## Sc contact to GaN(000-1)
r²SCAN with HSE06 band edges results
remark: this method failed its lab check
Schottky barrier to the conduction band: 0.91 eV
Schottky barrier to the valence band: 2.25 eV

## In(110)/ScNbO4(11-1)
r²SCAN+rVV10 with HSE06 band edges results
remark: this method failed a lab check: a barrier's change between two metals on one substrate
Schottky barrier to the conduction band: 0.80 eV
Schottky barrier to the valence band: 4.34 eV

## ZrGe2 contact to CdZnTe2(110)
r²SCAN with HSE06 band edges results
remark: this method failed a lab check: a barrier's change between two contacts on one III–V crystal; this method failed a lab check: a barrier's change between two nitrides or other such compounds on Si or Ge
Schottky barrier to the conduction band: 0.53 eV
Schottky barrier to the valence band: 0.95 eV

## Lu3Si5 on Si(110), with segregated Al
r²SCAN with HSE06 band edges results
remark: this method failed its lab check
Schottky barrier to the conduction band: 0.54 eV
Schottky barrier to the valence band: 0.58 eV

## InSe monolayer/Ru(0001) interface
r²SCAN+rVV10 with HSE06 band edges results
remark: this method failed a lab check: a barrier's change between two contacts, against spectra
Schottky barrier to the conduction band: 0.408 eV
Schottky barrier to the valence band: 2.004 eV

## Ni2Si(001)/RuSi(100)
r²SCAN+rVV10 with HSE06 band edges results
remark: this method failed a lab check: a barrier's change between two metals on one substrate
Schottky barrier to the conduction band: 0.44 eV
Schottky barrier to the valence band: 0.26 eV

## a-LaTaO4 in contact with MoSe2 monolayer
r²SCAN with hybrid band edges results
remark: a learned potential made the glass; this method failed its lab check
electron injection barrier: 2.312 eV
hole injection barrier: 1.686 eV

## Te_Si substitutional impurity at the NiSi(010)∥Si(001) interface, 1.69×10¹⁴ cm⁻²
HSE06 results
remark: a nearly equal site gives another shift; this method puts another site lower; a lone dopant may differ; an idealized interface; the same calculation in r2SCAN failed its lab check
electron SBH: 0.38 eV
SBH for holes: 0.77 eV